When orthorhombic B₄P₂AsSb [Pmm2, #25] (uniaxially strained by +1% along [001]) is calculated with r2SCAN meta-GGA, the volume per atom is 14 A^3/atom.